Simulation summary

1. TaIrCo4 in F-43m: GGA-PBEsol bulk modulus 253 GPa
2. Al1 Cd1 Pt6 in P4/mmm, #123: r2SCAN meta-GGA bulk modulus 227 GPa
3. Ni1 Pd2 Ru1 Si4 in Pm, #6: SevenNet-l3i5 (machine-learned potential) bulk modulus 168 GPa
4. Al5 B2 Ga1 N8 in P3m1, #156: PET-OMat-S (machine-learned potential) bulk modulus 210 GPa
5. Na2InGaTe4 in Amm2: MACE-MPA-0 (machine-learned potential) bulk modulus 22 GPa
6. Pd2AuTl in P42/mmc: PET-MAD-S 1.6 (machine-learned potential) (remark: doubtful: it relaxed to a cell whose proportions differ from the given one's by over 8%) bulk modulus 120 GPa
7. Mn1 Nb1 Rh2 in P4/mmm, #123: GGA-PBEsol bulk modulus 219 GPa
8. C1 Lu2 N2 O2 in P-3m1, #164: GGA-PBEsol bulk modulus 139 GPa
9. Hg5 Mg1 S3 Te3 in P3m1, #156: MACE-MPA-0 (machine-learned potential) bulk modulus 39 GPa
10. Mg2Zr4CN in P-3m1: PET-OMAD-S (machine-learned potential) bulk modulus 83 GPa
11. Ag1 Al1 Sc1 Zn1 in F-43m, #216, on the lattice of ScCuZnAl: HSE06 hybrid DFT bulk modulus 141 GPa
12. Cd4 Hg4 Se7 Te1 in Pmm2, #25: Stillinger-Weber (force field) bulk modulus 51 GPa
13. Au2 Ir1 Sc4 Zn1 in R-3m, #166: PET-OMAD-S (machine-learned potential) bulk modulus 111 GPa
14. Cd1 Mg1 Se2 in P-3m1, #164: r2SCAN meta-GGA bulk modulus 67 GPa
15. Bi2 P2 Ti3 Zr1 in P3m1, #156: GGA-PBEsol bulk modulus 115 GPa
16. Mg1 Pd2 Pt5 in I4/mmm, #139: MACE-MPA-0 (machine-learned potential) bulk modulus 188 GPa
17. TiRhCu2Ni2 in Imm2: HSE06 hybrid DFT bulk modulus 190 GPa
18. Hg1 Li2 S1 Se3 Si1 in Cm, #8: GGA-PBEsol bulk modulus 39 GPa
19. Fe1 H6 Rb3 in Fm-3m, #225: N12 bulk modulus 23 GPa
20. Mn1 N4 P1 Zn2 in Amm2, #38: MACE-MPA-0 (machine-learned potential) bulk modulus 168 GPa
21. La6SbBi5 in C2/m: MACE-MPA-0 (machine-learned potential) bulk modulus 48 GPa
22. Au2 Cs4 P1 Sb1 in Amm2, #38: PET-OMat-S+D3(BJ) (machine-learned potential) bulk modulus 15 GPa
23. Ag1 In1 Se4 Si1 in I-4, #82: PET-OMAD-S (machine-learned potential) bulk modulus 34 GPa
24. SrCaRu2O6 in C2/m: GGA-PBEsol bulk modulus 173 GPa